First-principles data

When a slab model of the tetragonal Hf0.5Zr0.5O2 (110) surface (P42/nmc, free-standing, 6 cation layers) (indexed with a = 3.6 Å, b = 3.6 Å, c = 5.2 Å, alternating Hf/Zr layers, coverage of 2 NH3 per 26 Å² surface cell on each side) is calculated with HSE06 on r²SCAN+rVV10 geometries (remark: not checked against measurements; the bare film is only metastable; it may have no barrier to the lower form; sensitive to the arrangement of H; only metastable), the change in ionization potential relative to the bare film (from the bulk VBM, averaged over both surfaces) is -2.66 eV.

When a free-standing 6-cation-layer (100) slab of body-centred tetragonal P42/mnm ZnO (5.5 × 5.5 × 3.3 Å cell setting, 2×1 lateral supercell, uptake of 2 HF per 36 Å² of each surface) is calculated with one-shot HSE06 on r²SCAN+rVV10 orbitals and geometries (remark: not checked against measurements; sensitive to the arrangement of H), the change in ionization potential relative to the bare film (from the bulk VBM, averaged over both surfaces) is 1.01 eV.

When an unsupported (210) thin film of brookite-phase TiO2 with 4 cation layers (top and bottom surfaces each with 7 H2O added per 73 Å², Miller indices of the 9.2 × 5.4 × 5.1 Å cell) is calculated with one-shot HSE06 on r²SCAN+rVV10 orbitals and geometries (remark: not checked against measurements; some molecules are loosely bound and turn easily; sensitive to the arrangement of H), the change in ionization potential relative to the bare film (from the bulk VBM, averaged over both surfaces) is -0.77 eV.

We ran r²SCAN+rVV10 on a free-standing (011) film of 8 cation layers cut from polar orthorhombic (Pca21) ZrO2 (polar axis c, with 2 H2O taken up on each face per 38 Å² cell) (remark: not checked against measurements; the bare film is only metastable; it may have no barrier to the lower form; sensitive to the arrangement of H; only metastable) and found that its change in ionization potential relative to the bare film (from the bulk VBM, averaged over both surfaces) is -0.30 eV.

When a substrate-free HfO2 film with a thickness of 12 cation layers, cut parallel to the (011) plane of the polar Pca21 crystal (polar c axis, OH⁻ groups added to the positive face and H⁺ ions to the negative face, 1 of each per 37 Å² surface cell) is calculated with one-shot HSE06 on r²SCAN+rVV10 orbitals and geometries (remark: not checked against measurements; the bare film is only metastable; sensitive to the arrangement of H), the change in ionization potential relative to the bare film (from the bulk VBM, averaged over both surfaces) is 0.40 eV.

We ran one-shot HSE06 on r²SCAN+rVV10 orbitals and geometries on a free-standing (010) film of 10 cation layers cut from θ (C2/m) Al2O3 (indexed on a 11.8 × 2.9 × 5.6 Å cell, with 6 H2O taken up on each face per 64 Å² cell) (remark: not checked against measurements; sensitive to the arrangement of H) and found that its change in ionization potential relative to the bare film (from the bulk VBM, averaged over both surfaces) is -2.71 eV.

When a free-standing (110) film of 10 cation layers cut from rock salt (Fm-3m) GaN (2×2 cell, with 5 H2O taken up on each face per 50 Å² cell) is calculated with one-shot HSE06 on r²SCAN+rVV10 orbitals and geometries (remark: not checked against measurements; the bare film is only metastable; sensitive to the arrangement of H), the change in ionization potential relative to the bare film (from the bulk VBM, averaged over both surfaces) is -1.79 eV.